DFT results

When NpTl$_{2}$GeS$_{4}$ (space group P2/m, #10) is calculated with r2SCAN+rVV10, the mean Bader charge on thallium atoms is 0.59 e, the mean Bader charge on neptunium atoms is 1.99 e, the mean Bader charge on germanium atoms is 0.92 e and the mean Bader charge on sulfur atoms is -1.02 e.
We ran r2SCAN on ZrCoSi (space group Pnma) and found that its mean Bader charge on zirconium atoms is 1.58 e, its mean Bader charge on cobalt atoms is -0.71 e and its mean Bader charge on silicon atoms is -0.86 e.
We ran r2SCAN+rVV10 on BaSn3As3 (space group R-3) and found that its mean Bader charge on barium atoms is 1.32 e, its mean Bader charge on tin atoms is 0.54 e and its mean Bader charge on arsenic atoms is -0.98 e.
When Cs2PoBr2Cl4 (space group I4/mmm) is calculated with r2SCAN+rVV10, the mean Bader charge on cesium atoms is 0.87 e, the mean Bader charge on polonium atoms is 1.87 e, the mean Bader charge on bromine atoms is -0.55 e and the mean Bader charge on chlorine atoms is -0.63 e.
We ran r2SCAN on Nb$_{3}$O$_{7}$F (space group Pnma, #62) and found that its mean Bader charge on niobium atoms is 2.91 e, its mean Bader charge on oxygen atoms is -1.14 e and its mean Bader charge on fluorine atoms is -0.77 e.
When Na2GeSe3 (space group P21/c) is calculated with r2SCAN+rVV10, the mean Bader charge on sodium atoms is 0.86 e, the mean Bader charge on germanium atoms is 1.02 e and the mean Bader charge on selenium atoms is -0.91 e.
When ZrHfAs$_{2}$Se$_{2}$ (space group Imm2, #44) is calculated with r2SCAN, the mean Bader charge on hafnium atoms is 1.89 e, the mean Bader charge on zirconium atoms is 1.83 e, the mean Bader charge on arsenic atoms is -0.84 e and the mean Bader charge on selenium atoms is -1.02 e.
When In$_{4}$CdAs$_{4}$S (space group R3m, #160) is calculated with r2SCAN+rVV10, the mean Bader charge on cadmium atoms is 0.82 e, the mean Bader charge on indium atoms is 0.87 e, the mean Bader charge on arsenic atoms is -0.83 e and the mean Bader charge on sulfur atoms is -0.95 e.
When Ba2Sr8Mg (space group C2/m) is calculated with r2SCAN, the mean Bader charge on barium atoms is 0.60 e, the mean Bader charge on strontium atoms is 0.06 e and the mean Bader charge on magnesium atoms is -1.69 e.
We ran r2SCAN+rVV10 on C$_{9}$H$_{14}$O$_{3}$ (space group P-1, #2) and found that its mean Bader charge on carbon atoms is 0.15 e, its mean Bader charge on hydrogen atoms is 0.17 e and its mean Bader charge on oxygen atoms is -1.22 e.
When PuCe$_{4}$S$_{10}$ (space group I4/m, #87) is calculated with r2SCAN, the mean Bader charge on cerium atoms is 1.99 e, the mean Bader charge on plutonium atoms is 2.01 e and the mean Bader charge on sulfur atoms is -1.00 e.
We ran r2SCAN on AlCa$_{4}$Si$_{3}$ (space group Pmm2, #25) and found that its mean Bader charge on calcium atoms is 1.34 e, its mean Bader charge on aluminum atoms is -0.27 e and its mean Bader charge on silicon atoms is -1.70 e.
When ordered Cs$_{0.625}$Rb$_{0.375}$F (space group R-3m, #166) is calculated with r2SCAN, the mean Bader charge on cesium atoms is 0.89 e, the mean Bader charge on rubidium atoms is 0.89 e and the mean Bader charge on fluorine atoms is -0.89 e.
When PaAgNa$_{2}$S$_{4}$ (space group P2/m, #10) is calculated with r2SCAN, the mean Bader charge on sodium atoms is 0.86 e, the mean Bader charge on silver atoms is 0.50 e, the mean Bader charge on protactinium atoms is 2.34 e and the mean Bader charge on sulfur atoms is -1.14 e.
When Fr3PdF7 (space group P4/mbm) is calculated with r2SCAN, the mean Bader charge on francium atoms is 0.95 e, the mean Bader charge on palladium atoms is 1.87 e and the mean Bader charge on fluorine atoms is -0.67 e.
We ran r2SCAN+rVV10 on NaH$_{6}$TeO$_{6}$F (space group R3, #146) and found that its mean Bader charge on sodium atoms is 0.90 e, its mean Bader charge on hydrogen atoms is 0.66 e, its mean Bader charge on tellurium atoms is 3.49 e, its mean Bader charge on oxygen atoms is -1.26 e and its mean Bader charge on fluorine atoms is -0.80 e.